Q: What does r²SCAN give for Ca2PtO2H2S2 (C2/m, monoclinic)?
A: The theoretical band gap is 1.39 eV.

Q: What does HSE06 give for Ge3Sb2O9 (P6_3/m, hexagonal)?
A: The theoretical band gap is 4.53 eV.